formula; space group; system; functional; result
ordered Hf0.75Zr0.25Se2; C2/m, no. 12; -1% equibiaxial strain in (100); r2SCAN+D3(BJ); average volume per atom 24.8 Å^3/atom
ordered W0.5Mo0.5Te2; Pm, no. 6; -; rVV10; ΔE_f -0.08 eV/atom
Hg5CdS6; Pm, no. 6; -; PBE; average volume per atom 26.7 Å^3/atom
SnTi2Sr3O9; P4/mmm, no. 123; -; MACE-MPA-0 (machine-learned potential); average volume per atom 12.8 Å^3/atom